First-principles data

Formula & Symmetry & Case & Functional & Remark & Result \\
\hline
Si2N2O & Cmc21 & Al on Si's site next to interstitial H, charge +1, spin 1/2, about C1 symmetry, nucleus: O with 2 Si at 1.60 to 1.64 Å, 2.64 Å from the atom with the most spin & hybrid DFT (HSE06) & - & ¹⁷O HFC principal value A$_{ii}$ (lowest in magnitude) -5.61 MHz; ¹⁷O A-tensor eigenvalue of intermediate magnitude -5.63 MHz; largest-magnitude principal value of the ¹⁷O hyperfine tensor -22.3 MHz; core spin-polarisation contribution to A$_{iso}$(¹⁷O) 4.28 MHz \\
Ti(CH$_3$CH(CH$_3$)O)3(ads) on Al$_3$Ti(110) (Al termination) & - & - & optB88-vdW//rev-vdW-DF2 & the same calculation in rev-vdW-DF2 missed its lab check & energy of formation from Ti(s), CH$_4$(g), H$_2$O(g) and H$_2$(g) 0.15 eV \\
an isolated pair of neutral V and La atoms & - & lowest electronic state found, head-on collision, by centre-of-mass energy & scalar-relativistic PBE0 & not checked against measurements & internuclear separation at closest approach for E = 1000 eV 0.612 angstrom; internuclear separation at closest approach for E = 3000 eV 0.438 angstrom \\
gallium zinc oxide (amorphous, 1 Ga per 5 Zn) & - & O atom (bonded to 4 Zn; 3.03 Å from the defect) at an O vacancy (charge 0; the missing O was bonded to 4 Zn; nearest metals Zn at 1.4 Å, Zn at 1.9 Å, Zn at 1.9 Å, Ga at 3.3 Å and Zn at 3.5 Å) & HSE06 on r2SCAN geometries & such values missed their lab check; a learned potential made the glass & ¹⁷O C_Q -1.68 MHz \\
gas-phase dissociation W(CO)5(CNMe) → W(CO)4(CNMe) + CO & - & CNMe: methyl isocyanide & B2GP-PLYP-D3(BJ)//ωB97X-D3(BJ) & not checked against measurements & bond dissociation energy D_0 2.04 eV \\
alpha-quartz SiO$_2$ & - & Al$_\text{Si}$ center, overall spin moment 1 μB when the defect charge is 0, 0 μB when it is -1 & DFT (r2SCAN) & from an extrapolated curve; such values missed their lab check & Franck–Condon relaxation energy in charge state 0 after a vertical transition from charge state -1 0.55 eV; Huang–Rhys factor S for relaxation in charge state 0 from the geometry of charge state -1 8.1 \\
additional F atom in a-MoN & - & in one cell, at the most stable site, with nearby atoms Mo 2.14, Mo 2.16, N 2.53 Å away, without zero-point energy & PBEsol on rescaled r2SCAN geometries & not checked against measurements; a learned potential made the glass & dissolution energy per atom from gaseous F$_2$ at the most stable site -3.26 eV \\
bare Pt(111) & - & one impact of a neutral 6.8 eV Xe atom, incident at 30° from the normal, on a line that passes 0.83 Å from Pt at the top and 1.94 Å from Pt at the top, slab at 0 K, at the moment of the greatest force on the projectile & RPBE on r2SCAN geometries & not checked against measurements; one trajectory, not a mean & relative potential energy (reference: substrate at rest, projectile far from the surface) 4.92 eV \\
Cu2O(100) with 5.6 bridging OH per nm² (a model of copper's native oxide) & - & reaction Ru(tmm)(CO)3 → Ru(tmm)(CO)2* + CO (Ru(tmm)(CO)3 = tricarbonyl(trimethylenemethane)ruthenium) at a full inhibitor layer of aniline (bound by aniline + OH* → C6H6N* + H2O; 4.2 per nm²), less one molecule per cell,, 1.43 nm² cell & optB88-vdW//r2SCAN+rVV10 & not checked against measurements & ΔE, separated reactants → adsorbed products 1.07 eV; E(separated products) − E(separated reactants) 1.29 eV \\
CrB-type ScSi & Cmcm & - & LAK & not checked against measurements & ballistic conductance per unit area across the (111) plane 0.610 ×10¹⁵ S/m²; ballistic conductance per area, mean over all planes 0.504 ×10¹⁵ S/m² \\
amorphous HfO2 with 6.7 OH per nm² & - & methoxo(methyl)bis(methylcyclopentadienyl)hafnium adsorbed on a full inhibitor layer of bis(dimethylamino)dimethylsilane (bound by SiMe2(NMe2)2 + H* → SiC4H12N* + C2H7N; 1.7 per nm²), less one molecule per cell,, 1.19 nm² cell, gas at 10 Pa & transition-state theory on optB88-vdW//r2SCAN+rVV10 & not checked against measurements; one patch of a glass that a learned potential made; with estimated vibrations & common logarithm of the fraction of sites occupied by the intact molecule at equilibrium at 250 °C, disregarding reactions -0.1 \\
alpha-phase Al$_2$O$_3$ with a clean exposed (0001) plane & - & ordered monolayer of the thiol C12H10S (R-SH → RS* + H*, R = biphenyl-4-yl, H* on a surface anion) & optB88-vdW on rev-vdW-DF2 geometries & not checked against measurements; a small difference, which magnifies errors & ΔE$_{rxn}$ per additional molecule for a coverage change from 2.56 to 3.41 nm⁻² (exothermic if negative) -2.6 eV; ΔE$_{rxn}$ per additional molecule for a coverage change from 3.41 to 5.11 nm⁻² (exothermic if negative) -2.0 eV \\